DFT results

Formula, Symmetry, Case, Theory, Remark, Result, experiment
cubic Si7C, No. 215, -, DFT-PBEsol, -, density of states within about 0.4 eV of the Fermi level 0.104 states/eV per atom; energy of mixing from C and Si in the Fd-3m structure 171.7 meV/atom, -
ThGeTe, I4/mmm, "(100) surface, 8.3 Å film", r2SCAN+SOC, doubtful, density of states within about 0.2 eV of the Fermi level 0.221 states/eV per atom, -
Sb2Cl3I3, P31m, "sheet, 1 layer", PBE0@PBE, doubtful, ionization energy 7.8 eV, -
LaFe2Ge2, I4/mmm, "(100) surface, 8.2 Å film", DFT-PBEsol, doubtful, work function 4.2 eV, -
hexagonal Na3I2Br, No. 187, "(11-20) face, slab thickness = 4.3 Å", PET-OMat-S (machine-learned potential), -, surface energy 0.1 J/m², -
orthorhombic lead tin oxide PbSnO2, No. 74, -, optB88-vdW, -, theoretical widest gap near the Fermi level 0.673 eV; theoretical gap between filled and empty levels 0.673 eV, -
wurtzite GaSb, No. 186, "(10-10) face, slab thickness = 14.9 Å", DFT-PBEsol, -, ionization energy 4.4 eV, GaSb (F-43m): ionisation energy 4.8 eV (photoemission threshold)
AlB2N3, -, atomically thin sheet, PET-MAD-S 1.6 (machine-learned potential), -, highest zone-centre vibration of the computed cell 1199 cm⁻¹, -
LaCu2Pt3, Cmmm, -, PET-OMat-S (machine-learned potential), -, shear modulus (Hill average) 54.22 GPa; Young's modulus (Hill average) 144.2 GPa; highest zone-centre vibration of the computed cell 233.8 cm⁻¹; energy of mixing from LaCu5 and LaPt5 in the P6/mmm structure -122.6 meV/atom; Poisson's ratio (Hill average) 0.330; longitudinal speed of sound in a polycrystal 4.004 km/s, -
Ba2Sr2Hf3ZrO12, P-1, -, DFT-PBE, doubtful, hole mass (harmonic mean over directions) 2.043 m_e, -
monoclinic tantalum titanium selenide TaTi2Se6, No. 12, "atomically thin sheet, 2 layers thick", rev-vdW-DF2, -, density of states within about 0.2 eV of the Fermi level 0.455 states/eV per atom, -
rhombohedral zinc bismuth tin oxide ZnBi2SnO6, No. 146, -, HSE06@PBE, -, theoretical widest gap near the Fermi level 4.255 eV; theoretical gap between filled and empty levels 4.255 eV, -
baddeleyite-type HfO2, -, "(001) face, slab thickness = 7.8 Å", HSE06@PBE, -, ionization energy 8.5 eV, -
rhombohedral As3P, No. 166, -, DFT (LDA), -, volume 19 Å³ per atom, -
tetragonal ordered Sn0.5Ge0.5O, No. 129, "neutral vacancy on the O sublattice (next to 4 Ge), periodic cell with 32 atoms", HSE06@PBE, doubtful, theoretical widest gap near the Fermi level 0.502 eV, -
monoclinic GeSiN2O, No. 4, "B on the Si site, dopant: B, 25%", HSE03, -, theoretical widest gap near the Fermi level 4.045 eV; theoretical gap between filled and empty levels 0.076 eV; net spin moment of the cell 1 μB; largest spin moment on one atom 0.402 μB, -
trigonal Ge2SbGaTe5, No. 156, -, DFT (LDA), -, formation energy -0.1 eV per atom, -
monoclinic MoSi5C6, No. 8, "P on the C site (site 6 of 6), 1 out of 18", DFT-PBEsol, -, density of states within about 0.4 eV of the Fermi level 0.159 states/eV per atom, -
monoclinic intermetallic Nb2Mo3, No. 12, -, DFT-PBEsol, -, volume 16 Å³ per atom, -
ordered BiSbSe2.5S0.5, -, atomically thin sheet, HSE06@PBE, -, theoretical band gap 1.1 eV, -
MgSc2GeO6, P21/c, "(010) surface, 8.0 Å film", DFT-r2SCAN, -, electron affinity 3.0 eV, -
trigonal MoSiC2, No. 156, -, DFT-PBE, -, density of states within about 0.4 eV of the Fermi level 0.400 states/eV per atom, -
trigonal AlB2P3, No. 156, "(11-20) face, slab thickness = 5.1 Å", RPBE, doubtful: it includes the strain energy of another functional's geometry, surface energy 1.0 J/m², -
TaSiC2, P63mc, "N substituting for C (next to 3 Si and 1 Ta), 25% N", DFT-PBEsol, -, lattice constant a 3.124 Å; lattice constant c 11.26 Å; mean distance from the doped site to its 4 nearest neighbours 1.986 Å; change in volume per atom -2.304 %, -